Calculated properties

Calculations on the initial uptake of RuO4 after the inhibitor trimethoxy(propyl)silane (100 Pa; a full layer wherever it stays) on bare TiN(100) versus amorphous Si3N4 with 4.3 NH2 and 4.3 NH per nm² (precursor at 10 Pa) with transition-state theory on optB88-vdW//r²SCAN+rVV10 (no better than guessing on published processes) (remark: r2SCAN+rVV10 missed its lab check on sticking probabilities; first steps on ideal surfaces, not a film's selectivity; one patch of a glass that a learned potential made; the limits are for a further step that takes 1 s or no time; the slab has a lower form; this approach missed its lab check on selectivity) yield a lower bound on log₁₀(r_TiN(100)/r_Si3N4) at 350 °C of 6.7 and an upper bound of the log10 uptake-rate ratio of TiN(100) to Si3N4 at 350 °C of 8.4.